First-principles data

Q: What does DFT (r2SCAN) give for PdGe2 (space group Cmce) (+4.5% uniaxial strain parallel to [001])?
A: The volume per atom is 18 Å3/atom.

Q: What does DFT (r2SCAN) give for PdMg2Sr (space group Cmcm)?
A: The volume per atom is 25 Å3/atom.

Q: What does DFT (PBEsol) give for Ba3SrMg2Si4O14 (space group Cm) (+3% uniaxial strain along [010])?
A: The volume per atom is 15 Å3/atom.

Task: estimate the SCAN+rVV10 result for Sr4PBiSe (space group I4mm).
Answer: volume per atom 37 Å3/atom